Calculated properties

Q: What does r2SCANh give for skutterudite rhodium triantimonide?
A: The elastic constant C33 is 203 GPa, the elastic constant C44 is 56.6 GPa and the elastic constant C66 is 56.6 GPa.